DFT results

compound & case & theory & remark & C_Q(¹¹⁵In) [MHz] \\
\hline
amorphous InGaZnO$_{4}$ generated with a cooling rate of 270 K/ps & In atom (bonded to 4 O; 3.66 Å from the defect) at an O vacancy (charge +2; the missing O was bonded to 1 In, 1 Ga and 1 Zn; nearest metals In at 1.9 Å, Zn at 2.0 Å, Ga at 2.5 Å, Ga at 3.1 Å and Ga at 3.3 Å) & LAK on r2SCAN geometries & such values missed their lab check, which had only other elements; a learned potential made the glass & 276 \\